At the DFT-HSE06 level, an Y dopant on a Sc site (YSc) in scandium monosulfide (P6<sub>3</sub>/mmc) (substitution level 1/18) (remark: doubtful: it includes the strain energy of another functional's geometry) shows a substitutional energy of 0.06 eV.

At the OFR2 level, a W dopant on a Ta site (WTa) (site 2 of 2) in TaSi<sub>2</sub>C<sub>3</sub> (Cm) (substitution level 1/6) (remark: doubtful: it includes the strain energy of another functional's geometry) shows a substitutional energy of 1.04 eV.

At the DFT-r2SCAN level, a Sn dopant on a Ge site (SnGe) (5-fold site) in Y<sub>2</sub>Cu<sub>4</sub>AlGe<sub>3</sub> (C222) (substitution level 1/9) shows a substitutional energy of 0.63 eV.

At the r2SCAN+rVV10 level, an In dopant on a Tl site (InTl) (6-fold site) in Cs<sub>2</sub>Tl<sub>3</sub>Br<sub>5</sub> (C2/m) (substitution level 1/9) shows a substitutional energy of 0.52 eV.

At the SevenNet-l3i5 (machine-learned potential) level, a Ge dopant on a Ga site (GeGa) in MnAu<sub>2</sub>Ga (Fm-3m) (substitution level 1/8) shows a substitutional energy of 0.60 eV.

At the r2SCAN+rVV10 level, a Mn dopant on an Al site (MnAl) in chalcopyrite copper aluminum ditelluride (substitution level 1/10) (remark: doubtful) shows a substitutional energy of 0.40 eV.

At the DFT-r2SCAN level, a Ca dopant on a Ba site (CaBa) in LiBa<sub>2</sub>RuO<sub>6</sub> (Fm-3m) (substitution level 1/8) shows a substitutional energy of 0.81 eV.

At the DFT-PBEsol level, a Sn dopant on a Sb site (SnSb) (site 2 of 3) in Ba<sub>2</sub>YPd<sub>3</sub>Sb<sub>4</sub> (C222) (substitution level 1/12) shows a substitutional energy of 0.07 eV.

At the DFT-HSE06 level, an Ag dopant on an Al site (AgAl) in Al<sub>6</sub>Ge<sub>5</sub> (R-3c) (substitution level 1/24) (remark: doubtful) shows a substitutional energy of 1.36 eV.

According to AM05, an Au dopant on a Cu site (AuCu) (next to 3 In and 6 Y) in YCuIn (P31m) (substitution level 1/9) (remark: doubtful: it includes the strain energy of another functional's geometry) has a substitutional energy of -1.14 eV.

According to PET-OMat-S (machine-learned potential), Sb substituting for Se (next to 3 Cr and 1 Mn) in AgCr4MnSe8 (I-4m2) (1 in 16) has a substitutional energy of 1.66 eV.

According to DFT-r2SCAN, a Ge dopant on an As site (GeAs) in Sr<sub>5</sub>As<sub>3</sub> (P6<sub>3</sub>/mcm) (substitution level 1/12) has a substitutional energy of 1.68 eV.

At the DFT-PBEsol level, a Cd dopant on a Bi site (CdBi) in USbBi (P4/nmm) (substitution level 1/8) shows a substitutional energy of 0.29 eV.

At the SevenNet-l3i5 (machine-learned potential) level, Nb substituting for Ti in MgTiIrGa (F-43m) (1 in 16) shows a substitutional energy of 0.53 eV.

According to rVV10, a Te dopant on a S site (TeS) (site 6 of 7) in TiMo<sub>3</sub>S<sub>7</sub>Se (Pm) (substitution level 1/28) has a substitutional energy of 1.47 eV.

According to BEEF-vdW, a Zn dopant on a Cu site (ZnCu) in AgCu<sub>2</sub>Ga<sub>2</sub> (P4/mbm) (substitution level 1/12) (remark: doubtful: it includes the strain energy of another functional's geometry) has a substitutional energy of 0.43 eV.

According to DFT-r2SCAN, a Mo dopant on a Hf site (MoHf) in Hf<sub>2</sub>PdCu (P4/mmm) (substitution level 1/16) has a substitutional energy of 0.88 eV.

At the DFT-PBEsol level, a P dopant on a N site (PN) (site 2 of 3) in Ga<sub>2</sub>AlN<sub>3</sub> (Cc) (substitution level 1/24) shows a substitutional energy of 2.76 eV.

At the DFT-r2SCAN level, Nb substituting for Ru in Ru2B3 (P63/mmc) (1 in 16) shows a substitutional energy of 0.46 eV.

At the DFT-PBEsol level, a Pb dopant on a Bi site (PbBi) in PtBiSe (P2<sub>1</sub>3) (substitution level 1/8) shows a substitutional energy of -0.05 eV.

At the PET-MAD-S 1.6 (machine-learned potential) level, a Sn dopant on an In site (SnIn) in Sr<sub>3</sub>MgIn (C2/c) (substitution level 1/6) shows a substitutional energy of -0.54 eV.

According to DFT-r2SCAN, a Sn dopant on a Bi site (SnBi) in KLi<sub>6</sub>BiO<sub>6</sub> (R-3m) (substitution level 1/4) has a substitutional energy of -0.49 eV.

At the DFT-PBEsol level, a Pb dopant on an Ag site (PbAg) (next to 5 Ag and 7 Al) in Ag<sub>4</sub>Al<sub>5</sub> (C2/m) (substitution level 1/12) (remark: doubtful) shows a substitutional energy of 1.13 eV.

According to PET-OMat-S (machine-learned potential), a Ge dopant on a Sb site (GeSb) in Cs<sub>2</sub>K<sub>2</sub>ZnSb<sub>2</sub> (R-3m) (substitution level 1/8) has a substitutional energy of 1.61 eV.